Calculated properties

Compound	Symmetry	Functional	Remark	Magnetic moment [Bohr magnetons per atom]
rhombohedral KNbO3	R3m	r2SCAN+rVV10	-	0.00
orthorhombic ordered Cs2Ga0.5Al0.5Sb2	Pnma	r2SCAN meta-GGA	-	0.00
monoclinic CaAs2O6	C2/c	r2SCAN meta-GGA	-	0.00
trigonal Mg2P2Se6	P-31c	HSE06+D3	-	0.00
cubic Cu2MgO4	Fd-3m	r2SCAN meta-GGA	-	0.57
ScTi2VN2	Amm2	r2SCAN meta-GGA	-	0.00
OsInGa2	P-421m	r2SCAN+rVV10	-	0.00
Ti2RhIr3Zn2	Pn-3m	r2SCAN meta-GGA	-	0.00
tetragonal SiAs4S4	I-4	r2SCAN+rVV10	-	0.00
tetragonal tribarium silicate (Ba3SiO5)	I4/mcm	r2SCAN meta-GGA	-	0.00
monoclinic SbAsO4	C2/c	r2SCAN+rVV10	-	0.00
rhombohedral CuAl4As2	R-3m	r2SCAN meta-GGA	-	0.00
monoclinic Ga3N2O2F11	P2_1/c	r2SCAN+rVV10	-	0.00
orthorhombic HgTa2O6	Pbcn	r2SCAN meta-GGA	-	0.00
trigonal Sr3Mg2CdZn3Sb6	P3m1	r2SCAN meta-GGA	-	0.00
orthorhombic Ca2AgO3	Immm	r2SCAN meta-GGA	-	0.00
cubic Mg4Rh7As6	Im-3m	r2SCAN meta-GGA	-	0.00
rhombohedral Mg2AlVO6	R3	r2SCAN meta-GGA	-	0.00
triclinic PbThMo10Re2Se6S10	P-1	r2SCAN meta-GGA	-	0.00
orthorhombic IrTe3	Pca2_1	r2SCAN+rVV10	-	0.00
monoclinic Cs2HgSnTe4	C2/c	r2SCAN+rVV10	-	0.00
trigonal KBa7Fe2Ti3Nb3O24	P3m1	r2SCAN+U	the magnetic order is undecided	0.00
γ-lithium beryllium silicate	-	r2SCAN meta-GGA	-	0.00
cubic aurous sulfide (Au2S)	Pn-3m	r2SCAN+rVV10	-	0.00
rhombohedral Zr3BeB3N	R3m	r2SCAN meta-GGA	-	0.00
orthorhombic Ti5ZnB4N	Pmmm	r2SCAN meta-GGA	-	0.00
Ti2O3	Cc	r2SCAN+U	-	0.00
monoclinic FOOF (O2F2)	C2	HSEsol	-	0.00
monoclinic ordered Cs2Te1.5S1.5	P2_1/m	r2SCAN+rVV10	-	0.00
triclinic K4BeP14	P1	LAK	-	0.00
rhombohedral Ta2Zn3Ga14Ge	R-3m	r2SCAN meta-GGA	-	0.00
LiAlS2	I-42d	r2SCAN meta-GGA	-	0.00